Computed values

The reaction H2 → H* + H* (with one H going to the surface's O) on Mo(110), with half a layer of O in threefold hollows (2×1) (1.12 nm² cell) was studied in optB88-vdW//r2SCAN+rVV10 (remark: not checked against measurements), where its reaction energy (from the separated reactants to the adsorbed products) equals -0.10 eV.
Within optB88-vdW//rev-vdW-DF2, the surface reaction CH2NC_ads → CH2_ads + CN_ads on NiSi2(111), Si termination (remark: not checked against measurements) is found to have a reaction energy (each species adsorbed separately) of -0.09 eV.
conversion of the ring species cyclo[CH2CH2CH2CH2CH2CH2CH2CH2]* to cyclo[CH2CH2CH2CH2CH2CH2CH2CH]* with release of H* onto Rh(111) was studied in optB88-vdW//rev-vdW-DF2 (remark: not checked against measurements), where its reaction energy (each species adsorbed separately) equals 0.23 eV.
Within r2SCAN+rVV10, the reaction O-[C6H15Si]* + HfCp(NMe2)3 → O-Hf(C5H5)(NMe2)2* + [C6H15Si]NMe2 (HfCp(NMe2)3 = (cyclopentadienyl)tris(dimethylamido)hafnium) at a full inhibitor layer of butyl(dimethylamino)dimethylsilane (bound by SiMe2(nBu)(NMe2) + H* → SiC6H15* + C2H7N; 2.1 per nm²) on amorphous SiO2 with 4.1 OH per 100 Å² of surface (1.45 nm² cell) (remark: not checked against measurements; a spectator ligand has slipped on or left its metal; one patch of a glass that a learned potential made; the slab has a lower form) is found to have a reaction energy (from the separated reactants to the adsorbed products) of 1.66 eV.
The reaction Si-O + HF → Si-F + H-O of one molecule with one Si-O bond in Zn2SiO4 with an amorphous structure (at one 1.65 Å bond picked as typical, with the attacked Si bonded to 4 O, and the leaving O to 1 Si and 2 Zn at angles of 117° and 134° to the bond) was studied in PBE0-D3(BJ) on r2SCAN+rVV10 geometries (remark: the same calculation in r2SCAN+rVV10 missed its lab check on reaction energies; a learned potential made the glass; other bonds change too; the search is unsure in glasses with a metal), where its reaction energy (from the free gas and the empty glass, negative if favourable) equals 0.03 eV.
Within optB88-vdW//rev-vdW-DF2, loss of one I atom from adsorbed SiHI to the surface, forming SiH* and I*, on Si-terminated WSi2(112) in the tetragonal phase (remark: not checked against measurements) is found to have a reaction energy (each species adsorbed separately) of -0.30 eV.
Hf(N(CH3)2)2* → Hf(N(CH3)2)* + N(CH3)2* on the Hf/N-terminated HfN(100) surface was studied in r2SCAN+rVV10//rev-vdW-DF2 (remark: this method puts whole depositions too far uphill; the program warned about an electronic state), where its reaction energy (each species adsorbed separately) equals 1.23 eV.
the reaction Mo((CH3)3CN)(NH2)* → Mo((CH3)3CN)(NH)* + H* on Mo/N-terminated β-Mo2N(001) was studied in RPBE//rev-vdW-DF2 (remark: this method puts whole depositions too far uphill; the program warned about an electronic state), where its reaction energy (each species adsorbed separately) equals 0.03 eV.
CH2CHCHC(ads) → CHCHCHC(ads) + H(ads) on Al3Sc(111) with mixed Al/Sc termination was studied in optB88-vdW//rev-vdW-DF2 (remark: not checked against measurements), where its reaction energy (each species adsorbed separately) equals -0.33 eV.
Within rev-vdW-DF2, the step in which adsorbed CH2 and adsorbed O react to give adsorbed CH and adsorbed OH on Ru(10-11) (remark: not checked against measurements) is found to have a reaction energy (each species adsorbed separately) of -0.33 eV.
The reaction Ru(tmm)(CO)3 → Ru(tmm)(CO)2* + CO* (Ru(tmm)(CO)3 = tricarbonyl(trimethylenemethane)ruthenium) at a full inhibitor layer of pivalic acid (bound by tBuCOOH → C5H9O2* + ½ H2; 3.4 per nm²) on clean Cu(111) (1.48 nm² cell) was studied in r2SCAN+rVV10 (remark: not checked against measurements; the inhibitors move aside, over an unknown barrier), where its reaction energy (from the separated reactants to the adsorbed products) equals 0.56 eV.
the reaction H2* → 2 H* on Sc/Si-terminated ScSi(010) (axes c < a < b) was studied in optB88-vdW//rev-vdW-DF2 (remark: not checked against measurements), where its reaction energy (each species adsorbed separately) equals -0.60 eV.
Within optB88-vdW//rev-vdW-DF2, the reaction C2H5* → CH3* + CH2* on Si-terminated Mo5Si3(110) (remark: not checked against measurements) is found to have a reaction energy (each species adsorbed separately) of 0.03 eV.
the elementary step AlClI3* + * → AlI3* + Cl* on θ-CuAl2(001) with Al termination was studied in optB88-vdW//rev-vdW-DF2 (remark: this method puts whole depositions too far uphill; an adsorbate has partly split), where its reaction energy (each species adsorbed separately) equals -0.25 eV.
Within RPBE//rev-vdW-DF2, the surface reaction C2H6* → C2H5* + H* on the Si-terminated PtSi(011) surface (axes b < a < c) (remark: not checked against measurements) is found to have a reaction energy (each species adsorbed separately) of -0.91 eV.
the reaction IrCp(CO)2* → IrCp(CO)* + CO* on Al/Ir-terminated IrAl(110) was studied in r2SCAN+rVV10//rev-vdW-DF2 (remark: this method puts whole depositions too far uphill), where its reaction energy (each species adsorbed separately) equals -0.66 eV.
The reaction [C6H6N]* + Mo(C6H6)2 → [C6H6N]Mo(C6H6)* + C6H6 at a full inhibitor layer of aniline (bound by aniline + OH* → C6H6N* + H2O; 4.5 per nm²) on amorphous Al2O3 with 7.2 OH per 100 Å² of surface (1.11 nm² cell) was studied in HSE06-D3(BJ)//r2SCAN+rVV10 (remark: not checked against measurements; a structure isn't fully relaxed; one patch of a glass that a learned potential made; the slab has a lower form), where its reaction energy (from the separated reactants to the adsorbed products) equals 1.99 eV and its reaction energy (from the separated reactants to the separated products) equals 2.26 eV.
Within r2SCAN+rVV10//rev-vdW-DF2, the reaction CoCl2* + SiI3* → CoCl* + SiClI3* on Co/Si-terminated CoSi(100) (remark: this method puts whole depositions too far uphill; the energy of spin polarization is rev-vdW-DF2's; an adsorbate has partly split; the slab's lower magnetic state isn't used) is found to have a reaction energy (each species adsorbed separately) of 0.79 eV.
The etch step (*N)2Si(OH)2 + HCOOH(g) → (*N)Si(OCHO)(OH)2 + *NH (HCOOH breaking the Si-N back bond; once the site has reacted with 1 H2O; the site also has a dative bond to *NH2) on β-Si3N4 (0001) slab with 6.0 surface NH2 and 6.0 surface NH per square nanometer (1.50 nm² cell) was studied in RPBE//r2SCAN+rVV10 (remark: not checked against measurements; other bonds change too), where its reaction energy (from the separated reactants to the product, at the best site found) equals -1.22 eV.
the reaction Ta(CH3NCH2)(N(CH3)2)* → Ta(N(CH3)2)* + CH3NCH2* on Al-terminated Al3Ta(110) was studied in rev-vdW-DF2 (remark: this method puts whole depositions too far uphill), where its reaction energy (each species adsorbed separately) equals 1.34 eV.
the reaction HI* → H* + I* on Si-terminated HfSi(210) (axes b < c < a) was studied in r2SCAN+rVV10//rev-vdW-DF2 (remark: not checked against measurements), where its reaction energy (each species adsorbed separately) equals -1.39 eV.
The etch step (*O)2(*SiF)SiF + F2(g) → (*O)2SiF2 + *SiF2 (F2 breaking the Si-Si dimer bond; O inserted in two of its back bonds) on fluorine-passivated Si(100)-2×1 surface with one fluorine atom on each dimer atom (1.18 nm² cell) was studied in r2SCAN+rVV10 (remark: not checked against measurements), where its reaction energy (from the separated reactants to the product) equals -9.03 eV.
the surface reaction CHC_ads → C2_ads + H_ads on single-crystal Pt(111) was studied in r2SCAN+rVV10//rev-vdW-DF2 (remark: not checked against measurements), where its reaction energy (each species adsorbed separately) equals 0.73 eV.
Si2Cl6* dissociation to 2 SiCl3* on the Si termination of TaSi2(10-12) was studied in rev-vdW-DF2 (remark: not checked against measurements), where its reaction energy (each species adsorbed separately) equals -1.31 eV.
adsorbed Si3H8 + adsorbed Br → adsorbed SiH3SiH2SiH2 + adsorbed HBr on Si-terminated Mo3Si(110) was studied in r2SCAN+rVV10//rev-vdW-DF2 (remark: not checked against measurements; an adsorbate has partly split), where its reaction energy (each species adsorbed separately) equals 0.88 eV.
Within ωB97M-V//r2SCAN+rVV10, the reaction HfCp2Cl2 → HfC10H10Cl* + Cl* (HfCp2Cl2 = dichlorobis(cyclopentadienyl)hafnium) on amorphous HfO2 with 6.7 OH per 100 Å² of surface (1.19 nm² cell) (remark: not checked against measurements; one patch of a glass that a learned potential made) is found to have a reaction energy (from the separated reactants to the adsorbed products) of -1.46 eV.
Ir(C2H4)–acac bond cleavage in Ir(C2H4)(acac)*, leaving Ir(C2H4)* and acac*, on Ir(211) (acac: acetylacetonate) was studied in rev-vdW-DF2 (remark: this method puts whole depositions too far uphill), where its reaction energy (each species adsorbed separately) equals -0.61 eV.
Within r2SCAN+rVV10, the reaction P=O + NH3 → P(NH2)-OH of one molecule with one P=O bond in phosphosilicate glass with one P to eight Si (modelled as Si32P4O74) (lowest found in a search over such bonds) (remark: this method missed its lab check on reaction energies; the glass is a bond-switching model) is found to have a reaction energy (from the free gas and the empty glass, negative if favourable) of -0.03 eV.
H loss from CH3OH* to give CH2OH* and H* on Si-terminated C49-TiSi2(021) (a axis shortest, b axis longest) was studied in r2SCAN+rVV10//rev-vdW-DF2 (remark: not checked against measurements), where its reaction energy (each species adsorbed separately) equals -0.76 eV.
Within optB88-vdW//rev-vdW-DF2, the reaction cyclo[C(CH2CH3)CH2CH2CHCH]* → EtCpH* + H* on Si-terminated CoSi2(111) (EtCpH: 1-ethylcyclopentadiene) (remark: not checked against measurements) is found to have a reaction energy (each species adsorbed separately) of 0.35 eV.
the reaction AlH(CH3)F* → AlHF* + CH3* on Al-terminated γ-TiAl(110) was studied in rev-vdW-DF2 (remark: this method puts whole depositions too far uphill), where its reaction energy (each species adsorbed separately) equals 0.50 eV.
Within rev-vdW-DF2, the reaction Mo(CH3C(CH2)(CH3)N)* → Mo* + CH3C(CH2)(CH3)N* on Si-terminated hexagonal MoSi2(10-11) (remark: this method puts whole depositions too far uphill) is found to have a reaction energy (each species adsorbed separately) of 0.74 eV.